DFT results

When Mg2InPN4 [No. 31] is calculated with GGA-PBEsol, the electron band mass is 0.28 m0.
We ran r²SCAN+rVV10 on Ge4SSe2Te [No. 6] and found that its electron band mass is 0.25 m0.
When chalcopyrite CdSiAs2 [No. 122] is calculated with GLLB-SC, the electron band mass is 0.07 m0.
When SrGeOSe2 [P212121] is calculated with HISS, the electron band mass is 0.32 m0.
When a sheet of ZrSn4S10 [C2/m] (1 layer) is calculated with HISS, the electron band mass is 0.82 m0.
We ran rMS-RPBEl on Rb2SrSn2Se4 [No. 12] and found that its electron band mass is 0.35 m0.
We ran rVV10 on a 2D sheet of Bi2O2BrI [No. 99] (2 ML) and found that its electron band mass is 0.22 m0.
We ran SCAN+rVV10 on PtTeCl2 [No. 2] and found that its electron band mass is 0.48 m0.
When SrCaZnN2 [No. 107] is calculated with r²SCAN+SOC, the electron band mass is 0.38 m0.
When Cs3AgAuI [C2/c] is calculated with r²SCAN (remark: doubtful), the electron band mass is 0.77 m0.
When Ga6As4PSb [P1] is calculated with r²SCAN (remark: doubtful), the electron band mass is 0.19 m0.
We ran WC on Na2CdSTe [No. 156] and found that its electron band mass is 0.12 m0.
When Tl5Cl3Br2 [No. 12] is calculated with r²SCAN (remark: doubtful), the electron band mass is 0.33 m0.
We ran AM05 on Sr2ZnP2 [No. 72] and found that its electron band mass is 0.65 m0.
We ran r²SCAN on Ca4Cu2S3O3 [No. 5] (remark: doubtful: the gap is so narrow that the bands may be inverted) and found that its electron band mass is 0.46 m0.
We ran r²SCAN+D3(BJ) on TaS2H [No. 160] and found that its electron band mass is 0.66 m0.